Simulation summary

With r2SCAN, we obtain for LiPbIrF6 [I-4] an enthalpy of formation of -2.23 eV atom⁻¹.
With vdW-DF3-opt2, we obtain for tetragonal AgGaS<sub>2</sub> a net spin moment of 0.00 μ_B/atom.